Computed values

Ca4Mg3H14 (P-62m) by r2SCAN → average volume per atom 10.9 Å^3/atom
orthorhombic perovskite strontium hafnium oxide (Pnma), carbon interstitial by r2SCAN → binding energy of a single interstitial C atom -5.81 eV, effective volume of one added carbon atom 11.9 Å3, change in total magnetic moment of the cell on adding one C atom 2 μ_B
Hg7PtIn32Se24 (P1) by r²SCAN+rVV10 → magnetic moment per atom 0.00 μB/atom
Al₂Si₂O₇(111̄) slab (C2/c) by r²SCAN+rVV10 → ionization potential (IP) 8.35 eV
HfNb₃C₄ (Cmmm), neutral vacancy on the carbon sublattice, under carbon-rich conditions by r2SCAN → formation energy 0.30 eV
AgV₂S₄ (P3m1) by r²SCAN+rVV10 → crystal density 4.72 g/cc, ΔE vs. competing phases 36 meV per atom, energy of cohesion 4.52 eV atom⁻¹, DOS at EF 0.30 per eV per atom
Ho₅Tl₄ (P6₃/mcm) by PBEsol → bulk modulus B 64 GPa
La11Au12GaBi16 (P2) by HSEsol → magnetic moment per atom 0.00 μB/atom